Calculated properties

At the SCAN+rVV10 level, tetragonal Li2BaTe2 (space group #139) shows a directionally averaged hole effective mass (harmonic mean) of 0.523 m_e.
According to PET-OMat-S (machine-learned potential), orthorhombic Zr5Al (space group #65) (in the Zr5In lattice) (remark: without LO-TO splitting) has an ω_max(Γ) of 218 cm⁻¹.
At the r2SCAN+D4 level, monoclinic Ca6Se3S2 (space group #12) (remark: doubtful) shows a conduction-band effective mass of 0.60 m_e.
At the PET-OMAD-S (machine-learned potential) level, cubic AgInC4N4 (space group #215) shows a volume per atom of 25.3 Å³ per atom.
According to HSE06, monoclinic aluminum sulfide (space group #12) has a volumetric mass density of 2.783 g/cm^3, an avg. NN distance rNN of 2.355 Å, a unit-cell parameter a of 6.017 Å, a b lattice parameter of 10.41 Å, a length of lattice vector c of 6.091 Å and a cell angle beta (conventional cell) of 110.0 deg. In experiments on Al2S3 (wurtzite, P63mc), the density is 2.55 g/cm³.
According to r2SCAN+D3(BJ), tetragonal Ag2BiGaSe4 (space group #82) (remark: doubtful: it includes the strain energy of another functional's geometry) has an E_form of -0.32 eV per atom.
At the r²SCAN level, BaAg2SnS4 (space group I222) (-2.4% uniaxial strain along [010]) shows a strain energy of 1.374 meV/atom and a uniaxial stress σ (positive in tension) of -0.735 GPa.
At the PET-OMat-S (machine-learned potential) level, orthorhombic Ga3SeP2 (space group #71) shows an E_form of -0.15 eV per atom.
At the DD-PBE0 level, zinc aluminate spinel shows a calculated bandgap of 7.36 eV.
At the r²SCAN level, monoclinic Ga4AlAs3N2 (space group #5) (at a pressure of 16 GPa) shows a volume per atom of 15.3 Å³ per atom.
At the HSE06+D3(BJ) level, trigonal ZrSn2S2Se4 (space group #156) (-1.2% strain applied along the [0001] axis) shows a volume per atom of 23.2 Å³ per atom.
At the CHGNet 0.3.0 (machine-learned potential) level, YNbO4 (space group P2/c) (+1.2% uniaxial strain along [100]) (remark: without LO-TO splitting) shows an ω_max(Γ) of 739 cm⁻¹. Measurements on unstrained YNbO4 (M fergusonite (monoclinic), C2/c) find a highest zone-centre phonon of 832 cm⁻¹ (Raman-active modes only, Raman spectroscopy).